First-principles data

At the DFT-PBEsol level, Ge substituting for Si in Mn2Co3Si (Cmmm) (1 in 6) shows a density of states within about 0.4 eV of the Fermi level of 0.574 states/eV per atom, a spin polarisation near the Fermi level of 71.72 %, a net spin moment of the cell of 54.01 μB and a largest spin moment on one atom of 3.003 μB.